Simulation summary

Crystal, Space group, Case, Method, Result
Sr2IrCoSi2, "P-4m2, tetragonal", "neutral silicon vacancy defect (Vac_Si), 24-atom cell", DFT-PBEsol, density of states within about 0.4 eV of the Fermi level 0.674 states/eV per atom
Y2CuSe, "P21/m, monoclinic", "neutral yttrium interstitial (Y_i), 32-atom cell", DFT-HSE06, density of states within about 0.4 eV of the Fermi level 0.470 states/eV per atom
CrPd6Zn, "Pmmm, orthorhombic", "gold atom occupying a palladium lattice site (Au_Pd) (next to 2 Cr, 8 Pd and 2 Zn), 1 in 24", optB88-vdW, density of states within about 0.4 eV of the Fermi level 0.924 states/eV per atom; net spin moment of the cell 0.000 μB; largest spin moment on one atom 3.094 μB
Nb4GaC3, P63/mmc, -, LAK, density of states within about 0.4 eV of the Fermi level 0.314 states/eV per atom
Hf3PTe3, "P21/m, monoclinic", "iodine atom occupying a tellurium lattice site (I_Te) (4-fold site), 1 in 12", DFT-r2SCAN, density of states within about 0.4 eV of the Fermi level 0.353 states/eV per atom
ZrTaIr6, "P4/mmm, tetragonal", -, DFT-r2SCAN, density of states within about 0.4 eV of the Fermi level 0.508 states/eV per atom
CuInSn, "P4/nmm, tetragonal", "neutral copper on the tin site (Cu_Sn), 24-atom cell", DFT-PBEsol, density of states within about 0.4 eV of the Fermi level 0.381 states/eV per atom
SrCu2O3, "Pmmn, orthorhombic", -, DFT-HSE06, density of states within about 0.4 eV of the Fermi level 0.202 states/eV per atom
Ba4Rh2Ag, "I-42d, tetragonal", "indium atom occupying a silver lattice site (In_Ag), 1 in 4", DFT-HSE06, density of states within about 0.4 eV of the Fermi level 0.402 states/eV per atom
Ti4ZnInN2, "P-6m2, hexagonal", -, r2SCAN-L, density of states within about 0.4 eV of the Fermi level 0.479 states/eV per atom
GaB3N2P2, "Cm, monoclinic", "indium atom occupying a gallium lattice site (In_Ga) (3-fold site), 1 in 4", DFT (LDA), density of states within about 0.4 eV of the Fermi level 0.098 states/eV per atom
Ga2AlN2P, P3m1, -, WC, density of states within about 0.4 eV of the Fermi level 0.084 states/eV per atom
HgBiAs, "P3m1, trigonal", -, DFT-HSE06, density of states within about 0.4 eV of the Fermi level 0.207 states/eV per atom
Ti2NbMoSe8, "Cm, monoclinic", -, rMS-RPBEl, density of states within about 0.4 eV of the Fermi level 0.491 states/eV per atom; spin polarisation near the Fermi level 16.64 %; largest spin moment on one atom 0.449 μB
CaCuO2, P4/mmm, "Hf substituting for Ca, 1 in 8", DFT-r2SCAN, density of states within about 0.4 eV of the Fermi level 0.159 states/eV per atom
Pd2InSb, "P-6m2, hexagonal", "tin atom occupying an indium lattice site (Sn_In), 1 in 8", DFT-r2SCAN, density of states within about 0.4 eV of the Fermi level 0.466 states/eV per atom